First-principles data

α-quartz germania (space group P3121, No. 152), Co incorporated on the Ge sublattice (Co_Ge)
functional: HSE
remark: less sure for a partly filled d or f shell; the host's gap may be too narrow; this method missed its lab check
acceptor ionization energy (0/-1): 2.76 eV
(0/-1) level's depth below the conduction band minimum: 2.82 eV
(-1/-2) level relative to the valence band maximum: 5.13 eV
(-1/-2) level's depth below the conduction band minimum: 0.46 eV

luzonite Ga3AlAs4 (space group P-43m), Au on Al's site, an ordered alloy
functional: DD-RSH-CAM
remark: not converged with the cell's size; spin-orbit coupling matters here, and is left out; less sure for a partly filled d or f shell; a lower state may be missing
acceptor ionization energy (0/-1): 0.48 eV
(0/-1) level's depth below the conduction band minimum: 1.41 eV

monoclinic ZrO2 (space group P21/c), N on O's site next to Y on Zr's site, in its lowest form at each charge
functional: HSE
remark: its two charges lie on unlike sites or axes; not checked against measurements
(+4/+3) level relative to the valence band maximum: 0.93 eV
shift per unit pressure of the (+4/+3) defect level measured from the valence band edge, E_T − E_V: -34 meV/GPa
pressure coefficient of the depth of the (+4/+3) charge transition level below the conduction band edge: 31 meV/GPa

hexagonal lanthana (space group P-3m1, No. 164), Cr incorporated on the La sublattice (Cr_La), spin magnetic moments of 5 and 4 μB in charge states -2 and -3, respectively
functional: r²SCAN
remark: one charge is never the lowest (negative U); the spin is unsure; it has rearranged away from the named sites; this method missed its lab check
(-2/-3) level relative to the valence band maximum: 4.02 eV
(-2/-3) level's depth below the conduction band minimum: 0.20 eV

interstitial Ni atom in a-SiOₓ (x = 1.5), ground-state site in each structural model, averaged over models
functional: r²SCAN
remark: not checked against measurements; the glass is a bond-switching model; inside a band
(+2/+1) level relative to the valence band maximum: -0.51 eV

antimonselite (antimony triselenide), Rh incorporated on the Sb sublattice (Rh_Sb), Wyckoff position 4c, coordinated by 5 Se at an average distance of 2.84 Å
functional: HSE
remark: less sure for a partly filled d or f shell; a charge may not be stable
(-1/-4) level relative to the valence band maximum: 1.27 eV
(-1/-4) level's depth below the conduction band minimum: 0.17 eV

Ge adatom on a freestanding 2H-MoSe2 monolayer
functional: HSE
remark: such values missed their lab check
(+2/+1) level relative to the valence band maximum: 0.23 eV
(+2/+1) level's depth below the conduction band minimum: 1.75 eV
defect level ε(+2/+1) with respect to the vacuum level: -5.50 eV
(+1/0) level relative to the valence band maximum: 0.86 eV
donor ionization energy (+1/0): 1.12 eV
defect level ε(+1/0) with respect to the vacuum level: -4.86 eV

an extra Zn atom in amorphous SrTiO3, mean over cells' lowest sites
functional: HSE06 on r²SCAN geometries
remark: not checked against measurements; a learned potential made the glass; a charge between them is left out, as it didn't stay on the guest
(+2/0) level relative to the valence band maximum: 3.87 eV

wurtzite gallium(III) nitride (space group P63mc, No. 186), As–N defect pair (As_N–N_i), spin magnetic moments of 1 and 0 μB in charge states 0 and -1, respectively
functional: HSE
remark: the pair isn't bound at some charges
acceptor ionization energy (0/-1): 2.77 eV
(0/-1) level's depth below the conduction band minimum: 0.44 eV

ordered Hf0.5Zr0.5O2 (space group P-1, No. 2), Sc incorporated on the Zr sublattice (Sc_Zr), ordered phase of the alloy
functional: HSE
remark: less sure for a partly filled d or f shell; the host's gap may be too narrow; not checked against measurements
(+2/+1) level relative to the valence band maximum: 0.39 eV
(+2/+1) level's depth below the conduction band minimum: 5.06 eV
(+1/-1) level relative to the valence band maximum: 0.98 eV
(+1/-1) level's depth below the conduction band minimum: 4.47 eV

magnesium aluminum oxide spinel (space group Fd-3m, No. 227), Sc incorporated on the Mg sublattice (Sc_Mg)
functional: DD-RSH-CAM
remark: less sure for a partly filled d or f shell; the host's gap may be too wide; this method missed its lab check
(+1/0) level relative to the valence band maximum: 8.19 eV
donor ionization energy (+1/0): 1.04 eV

α-antimony(III) telluride, Pb incorporated on the Sb sublattice (Pb_Sb)
functional: r²SCAN+rVV10 with HSE06 band edges + a hydrogenic model with r²SCAN's band mass
remark: an unsure finite-size correction; spin-orbit coupling matters here, and is left out; this method missed its lab check
acceptor ionization energy (0/-1): 0.00 eV
(0/-1) level's depth below the conduction band minimum: 0.43 eV

free-standing Janus WSSe ML (2H) containing Cr at one W site
functional: HSE
remark: such values missed their lab check
(+1/0) level relative to the valence band maximum: -0.14 eV
donor ionization energy (+1/0): 2.38 eV
defect level ε(+1/0) with respect to the vacuum level: -5.95 eV
acceptor ionization energy (0/-1): 1.67 eV
(0/-1) level's depth below the conduction band minimum: 0.57 eV
defect level ε(0/-1) with respect to the vacuum level: -4.15 eV

diamond (carbon), Sc at a substitutional site (Sc_C), spin magnetic moments of 1 and 0 μB in charge states 0 and -1, respectively
functional: HSE
acceptor ionization energy (0/-1): 2.02 eV
(0/-1) level's depth below the conduction band minimum: 3.27 eV

cubic ordered AlSb0.75As0.25 (space group P-43m, No. 215), S incorporated on the Sb sublattice (S_Sb), ordered phase of the alloy
functional: HSE06 + a hydrogenic model with r²SCAN's band mass
remark: spin-orbit coupling matters here, and is left out; this method missed its lab check
(+1/0) level relative to the valence band maximum: 1.40 eV
donor ionization energy (+1/0): 0.02 eV

cubic ordered Mg0.25Zn0.75Se (space group P-43m, No. 215), C incorporated on the Mg sublattice (C_Mg), ordered phase of the alloy
functional: DD-RSH-CAM
(+2/+1) level relative to the valence band maximum: 1.37 eV
(+2/+1) level's depth below the conduction band minimum: 2.00 eV
(+1/-1) level relative to the valence band maximum: 2.07 eV
(+1/-1) level's depth below the conduction band minimum: 1.30 eV
(-1/-2) level relative to the valence band maximum: 2.82 eV
(-1/-2) level's depth below the conduction band minimum: 0.55 eV